DFT results

## CoSi2 (space group Fm-3m), copper incorporated on the cobalt sublattice (CuCo), chemical-potential range limited by precipitation of the pure elements or by vacancies forming spontaneously, without other compounds as competing phases
optB86b-vdW on r2SCAN geometries results
remark: not checked against measurements
solution energy of Cu under Co-rich conditions, relative to bulk Cu: 1.34 eV
solution energy of Cu under Si-rich conditions, relative to bulk Cu: 0.00 eV

## Ni3Si (space group Pm-3m), interstitial hydrogen (H_i), energetically preferred site, H with 6 neighboring Ni, referenced to H2 gas
r²SCAN results
remark: not checked against measurements
energy of solution ΔE_sol (ZPE not included): -0.12 eV
heat of solution with zero-point correction: -0.07 eV